DFT results

1. ordered InTe0.25Se0.5S0.25, nanosheet: DFT-LDA (remark: doubtful: it includes the strain energy of another functional's geometry) mixing energy relative to isostructural In4Se3S and In4Te3S sheets 1.316 meV per atom
2. cubic perovskite cesium cadmium fluoride: GGA-PBE volume per atom 19.0 A^3/atom
3. SbFeO3 in R3c, neutral Sb vacancy, 30-atom cell: B3LYP (remark: doubtful) net spin magnetic moment per cell 1 μ_B
4. Pt2Mo-type VNi2 in Immm, (001) surface, 7.5 Å film: GGA-PBEsol density of states within about 0.2 eV of the Fermi energy 1.427 states/eV per atom
5. Sn2Ge2H, nanosheet, outermost H replaced by Br: r2SCAN+rVV10 ionisation energy 5.85 eV
6. rhombohedral Li6SbBi in R-3m, No. 166, neutral vacant antimony site, -0.5% biaxial strain in the (0001) plane (cubic {111}), 32-atom supercell: GGA-PBEsol (remark: doubtful: the moment doesn't fit the electron count, so bands are partly filled on this k-mesh) net spin magnetic moment per cell 0.777 μ_B, maximum atom-resolved spin moment 0.006 μ_B
7. tetragonal Ga3P2As in I-4m2, No. 119, (100) facet, d_slab = 3.9 Å: GGA-PBE calculated Eg (direct) 1.738 eV
8. rhombohedral ordered SnSSe0.25Te0.75 in R3m, No. 160, neutral antisite tin on the tellurium sublattice, 24-atom cell, chemical potentials of the pure elements: GGA-PBEsol defect formation enthalpy ΔHf 0.30 eV
9. Pb2SeTe in R-3m, (11-20) surface, 9.0 Å film: HSE06@PBE CBM depth below vacuum 3.60 eV
10. rutile GeO2 in P42/mnm, neutral Ge vacancy, 48-atom cell, Ge-rich: r2SCAN+D3(BJ) defect formation enthalpy ΔHf 13.00 eV
11. orthorhombic ordered In0.25Ga0.75As0.75P0.25 in Amm2, No. 38: GFN1-xTB (tight binding) volume per atom 24.0 A^3/atom
12. orthorhombic FeCoNi in Imm2, No. 44: PET-OMat-S (machine-learned potential) enthalpy of formation 0.01 eV/atom